We ran r²SCAN+rVV10//rev-vdW-DF2 on the elementary step CHCHCH* + * → C2H2* + CH* on Mo(110) (remark: not checked against measurements) and found that its reaction energy with each species adsorbed separately is -1.32 eV.